DFT results

At the B3PW91 level, K2NiF4-type Ca2SiO4 (+3% [001]/[100] shear strain) shows a calculated E_g^dir of 7.236 eV.
At the DFT-PBEsol level, NaLaAuP (F-43m) shows a calculated E_g^dir of 0.692 eV.
According to DFT (LDA), BeAg2SiS4 (I-4) has a calculated E_g^dir of 2.101 eV.
At the hybrid DFT (HSE06) level, Ba2Cu3AgO4 (C2/m) (+2% uniaxial deformation along [010]) shows a calculated E_g^dir of 2.764 eV.